DFT results

compound	symmetry	case	functional	remark	result	measured
MnB2	P6/mmm, hexagonal	under uniaxial strain of +1.2% in the [0001] direction	GGA-PBEsol	-	magnetization M 0.0 Bohr magnetons per atom	unstrained MnB2 (AlB2 type, P6/mmm): saturation moment per atom = 0.0833 μB (bulk magnetic measurements)
NiAu2	Cmmm, orthorhombic	-	LDA (VWN)	-	density of electronic states g(E) within roughly 0.2 eV on either side of the Fermi level 1.083 states/eV per atom	-
MnRu5Si4	P4/mmm	-	mBEEF	not the ground state	density of electronic states g(E) within roughly 0.2 eV on either side of the Fermi level 0.335 states/eV per atom; maximum local spin moment 3.766 μB	-
Pd3Sn	Fm-3m, cubic	-	TM	-	density of electronic states g(E) within roughly 0.2 eV on either side of the Fermi level 0.420 states/eV per atom; mean magnitude of the group velocity on the Fermi surface 8.347 10⁵ m/s	-